With r2SCAN, we obtain for LiIr3 in Imm2, no. 44 an electrons per atom (filled shells, Ir 5d) of 7.9 and a band centre from the Fermi level (filled shells, Ir 5d) of -3.34 eV. Calculations on NaMgTiCl6 in C2/c, no. 15 with r²SCAN+U yield a mean Bader charge (Na) of 0.90 e, a mean Bader charge (Mg) of 1.74 e, a mean Bader charge (Ti) of 1.94 e and a mean Bader charge (Cl) of -0.76 e. Calculations on YPt4GaAl2 in R-3m, no. 166 with r2SCAN yield a nearest neighbours (Pt–Al) of 2.51 Å, a nearest neighbours (Pt–Ga) of 2.51 Å and a nearest neighbours (Y–Pt) of 3.05 Å. Calculations on WMo2Se2S4 in P-6m2 with r²SCAN+rVV10 yield a density of 6.27 g/cm³. Calculations on HfMn4Ga in F-43m, no. 216 with r2SCAN (remark: metallic, and in good metals electrons carry most of the heat) yield a bulk over shear modulus of 1.22, a longitudinal sound speed of 4.37 km/s, a transverse sound speed of 2.73 km/s, a mean sound speed of 3.01 km/s, a Debye temperature of 369 K and a minimum lattice thermal conductivity of 0.93 W/(m K). Calculations on Ti2NbO6 in P-31m, no. 162 with r²SCAN+U yield an electron mass (in the ab plane) of 1.4 m_e and an electron mass (along c) of 1.2 m_e. With HSE06, we obtain for Heusler Ru2TiSn in Fm-3m, no. 225 a calculated band gap of 0.7 eV. With r2SCAN, we obtain for V3W2 in C2/m, no. 12 a states at the Fermi level of 1.06 per eV per atom. Calculations on Zr5InSb3 in P63/mcm, no. 193 with r2SCAN yield a states at Fermi level with spin-orbit coupling of 0.37 per eV per atom. With r2SCAN, we obtain for U2Co3IrP4 in P-4m2, no. 115 an energy of formation of -0.9 eV/atom. With r²SCAN shifted to the HSE06 gap, we obtain for CoCr2Se4 in C2/m, no. 12 a refractive index at long wavelengths of 3.59, an electronic permittivity of 12.9, a refractive index at 589 nm of 4.03, a birefringence at long wavelengths of 0.221, a birefringence at 589 nm of 0.381 and an onset of direct absorption at 1 per μm of 1.43 eV. Calculations on K3Li3As2 in R-3m with r²SCAN+rVV10 yield an electron density of states mass of 0.22 m_e, an effective density of conduction states at 300 K of 2.5e+18 per cm³, a distance to the next conduction band of 0.91 eV, a hole mass of 3.2 m_e, a hole density of states mass of 12 m_e and an effective density of valence states at 300 K of 1e+21 per cm³. Calculations on Co2(SeO3)Cl2 in P21/m, no. 11 with r²SCAN+U+rVV10 shifted to the HSE06 gap yield a refractive index at long wavelengths of 1.95, an electronic permittivity of 3.79, a refractive index at 589 nm of 1.99, a birefringence at long wavelengths of 0.103, a birefringence at 589 nm of 0.112 and a Abbe number of 28. With r²SCAN+U, we obtain for Ti5TaO12 in C2/m, no. 12 an electrons per atom (filled shells, Ti 3d) of 1.9, a band centre from the valence band top (filled shells, Ti 3d) of -5.74 eV, an electrons per atom (filled shells, Ta 5d) of 2.3, a band centre from the valence band top (filled shells, Ta 5d) of -6.65 eV, an electrons per atom (filled shells, O 2p) of 4.9 and a band centre from the valence band top (filled shells, O 2p) of -5.20 eV. Calculations on CaPd2In2 in P21/m, no. 11 with r2SCAN yield a mean Bader basin volume (Ca) of 14.1 Å³, a mean Bader basin volume (Pd) of 24.1 Å³ and a mean Bader basin volume (In) of 23.1 Å³. With r²SCAN+rVV10, we obtain for C4HBr2NO2 in P21/c, no. 14 a quadrupole coupling size (N) of 3.34 MHz and a highest NQR line (N) of 2.68 MHz. With r2SCAN, we obtain for Ti4NiSi in P4/mcc a colour CIELAB (L*) of 77, a colour CIELAB (a*) of 4, a colour CIELAB (b*) of 0.00 and a colour CIELAB (C*) of 4. Calculations on CoFeS3 in Cmc21, no. 36 with r2SCAN yield an energy of formation of -0.4 eV/atom. Calculations on ZrTi5Rh6 in Cmmm, no. 65 with r2SCAN yield a nearest neighbours (Ti–Rh) of 2.61 Å and a nearest neighbours (Zr–Rh) of 2.82 Å. Calculations on C30H22Co2N4O10 in P-1 with r²SCAN+rVV10 yield a site moments (Co) of 2.51 μB. Calculations on HfZrTiNiPd3As4 in Pm, no. 6 with r2SCAN yield a states at the Fermi level per eV per atom of its element (As 4p) of 0.057. With r2SCAN, we obtain for CdMnPa2O8 in C2, no. 5 a volume of 12 Å³/atom. With r2SCAN, we obtain for Rb3IO5 in Cmcm, no. 63 (remark: elastically unstable) an elastic constant (C11) of 68.3 GPa, an elastic constant (C12) of 15.2 GPa, an elastic constant (C13) of 26.8 GPa, an elastic constant (C22) of 37.2 GPa, an elastic constant (C23) of 25.8 GPa and an elastic constant (C33) of 67.4 GPa. Calculations on Mn3AsO8 in P63mc, no. 186 with r²SCAN+U yield a plasma frequency of 1.34 eV, a rms Fermi velocity of 1.85 ×10⁵ m/s, a resistivity times mean free path of 52.1 ×10⁻¹⁶ Ω m², a lowest plasma frequency of 1.33 eV, a highest plasma frequency of 1.35 eV and a resistivity times mean free path along best axis of 48.2 ×10⁻¹⁶ Ω m².